[LAK on r2SCAN geometries] low-density a-InGaZnO4 (ρ = 5.24 g/cm³), O atom (of a hydroxyl; neighbours Zn at 2.08 Å (which has 4 O), In at 2.21 Å (6 O), In at 2.47 Å (6 O); H at 0.976 Å; 0.98 Å from the defect) at an O vacancy holding two H (charge +2; as one H on metal and a hydroxyl; the missing O was bonded to 1 In, 1 Ga and 1 Zn; nearest metals Ga at 1.6 Å, Zn at 2.0 Å, Zn at 3.0 Å, In at 3.0 Å and In at 3.6 Å) (remark: such values missed their lab check; a learned potential made the glass): quadrupole coupling C_Q of ¹⁷O = -5.62 MHz, field-gradient asymmetry η = 0.67
[r2SCAN+rVV10] α-cristobalite SiO2(101) surface with a single-silanol density of 4.9 nm⁻², reaction O-SiH2(NEt2)* → O-SiH2(NHEt)* + CH2=CH2 (alkene elimination; following O-H* + SiH2(NEt2)2 → O-SiH2(NEt2)* + HNEt2; the grafted Si is bonded to one O of the surface), in-plane supercell area 1.63 nm²: zero-point correction to the activation barrier = -0.15 eV, zero-point correction to the reaction energy (to the separated products) = -0.14 eV
[optB88-vdW//rev-vdW-DF2] the reaction Ru(PF3)5(g) + 15/2 N2H4(g) → Ru(s) + 15/2 N2(g) + 5 PH3(g) + 15 HF(g) (remark: this method missed its lab check, putting depositions too far uphill): electronic reaction energy = 7.49 eV, reaction free energy with each gas at 1 bar (200 °C) = -8.47 eV, reaction free energy with each gas at 1 bar (300 °C) = -11.23 eV, reaction free energy with each gas at 1 bar (400 °C) = -14.02 eV